Task: estimate the LDA result for a two-dimensional (2D) nanosheet of orthorhombic copper germanate (Pmma) (1 ML) (remark: not the ground state; doubtful).
Answer: electron work function 6.74 eV

Q: What does HSE03 give for Pd₂MgSr (112̄0) (R3̄m) (t_film = 4.5 Å)?
A: The electron work function is 3.64 eV.

Task: estimate the HSE06 result for MoTi₂ (001) (I4/mmm) (t_film = 18.9 Å).
Answer: electron work function 3.43 eV

Q: What does HSEsol+SOC give for a slab model of the (100) surface of Mo₄W₅ (ca. 9 Å thick, outermost tungsten exchanged for cobalt)?
A: The electron work function is 4.32 eV.

Q: What does LDA give for the (010) surface of Y6CSe5 (C2/m) (5.9 Å film)?
A: The electron work function is 3.00 eV.

Task: estimate the HSE06 result for a (010) film of Hf2NiGeSi (about 8 Å thick (on the ordered crystal's own axes), with V for the outermost Ge).
Answer: electron work function 4.15 eV

Task: estimate the LDA result for InSc₂N₃ (001) (Pmmn) (t_film = 9.6 Å).
Answer: electron work function 4.88 eV

Q: What does vdW-DF3-opt2 give for the (001) surface of Hf2NiC (Cmcm) (10.1 Å film)?
A: The electron work function is 4.04 eV.

Task: estimate the HSE06 result for protactinium dioxide (110) (Fm3̄m) (t_film = 7.6 Å).
Answer: electron work function 2.33 eV

Task: estimate the BEEF-vdW result for NbSrO₃ (112̄0) (R3̄c) (t_film = 11.4 Å).
Answer: electron work function 3.07 eV

Task: estimate the HISS result for AuPt₅Ca₆ (001) (Immm) (t_film = 22.0 Å).
Answer: electron work function 2.93 eV

Q: What does PBEsol give for a slab model of the (001) surface of RhSb (ca. 10 Å thick, outermost antimony exchanged for arsenic)?
A: The electron work function is 4.89 eV.

Task: estimate the sX-LDA result for the (111) surface of alpha′-Ag3In (Pm-3m) (9.6 Å film).
Answer: electron work function 4.46 eV

Task: estimate the r2SCAN result for MnTa₂ (001) (I4/mmm) (t_film = 9.7 Å).
Answer: electron work function 4.35 eV

Q: What does r2SCAN give for the (10-10) surface of La3CoGa3Sn2 (P-62m) (19.2 Å film)?
A: The electron work function is 3.06 eV.

Q: What does r2SCAN give for Pt₂RuSc₃ (110) (P4/mmm) (t_film = 7.0 Å)?
A: The electron work function is 3.99 eV.